- MoSe3 (space group P21/c): PBEsol density 6.294 g/cm³, mean distance to the nearest neighbour 2.447 Å, lattice constant a 8.626 Å, lattice constant b 8.936 Å, lattice constant c 12.47 Å, β of the conventional cell 133.1 °
- tetragonal NbCo₄Ti₅ (space group P4/mmm, #123): PBEsol density 6.958 g/cm³, mean distance to the nearest neighbour 2.576 Å, lattice constant a 2.954 Å, lattice constant c 15.53 Å, mean distance from the Ti site to its first shell of neighbours 2.550 Å
- orthorhombic CdSnSeTe (space group Amm2, #38): r²SCAN+rVV10 density 6.540 g/cm³, mean distance to the nearest neighbour 2.846 Å, lattice constant a 4.371 Å, lattice constant b 4.091 Å, lattice constant c 12.43 Å, mean distance from the Cd site to its 5 nearest neighbours 2.996 Å
- tetragonal BaPtIrGa₂ (space group I-4m2, #119): r2SCAN density 10.50 g/cm³, mean distance to the nearest neighbour 2.680 Å, lattice constant a 4.300 Å, lattice constant c 11.36 Å, mean distance from the Ga site to its 4 nearest neighbours 2.494 Å
- hexagonal Co₄ZnGaN₂ (space group P-6m2, #187): r2SCAN density 8.247 g/cm³, mean distance to the nearest neighbour 2.069 Å, lattice constant a 2.746 Å, lattice constant c 12.30 Å, mean distance from the Co site to its 3 nearest neighbours 1.909 Å
- monoclinic Co₄AsP₃Te₄ (space group Cm, #8): r2SCAN density 7.287 g/cm³, mean distance to the nearest neighbour 2.364 Å, lattice constant a 9.676 Å, lattice constant b 7.331 Å, lattice constant c 7.584 Å, β of the conventional cell 129.3 °
- tetragonal Pb₃Be₂S₅ (space group I4/mmm, #139): HSE06 density 5.855 g/cm³, mean distance to the nearest neighbour 2.312 Å, lattice constant a 4.138 Å, lattice constant c 26.50 Å, mean distance from the Be site to its 6 nearest neighbours 2.634 Å
- Sc3IrRhPb (space group P4mm): r2SCAN density 9.092 g/cm³, mean distance to the nearest neighbour 2.841 Å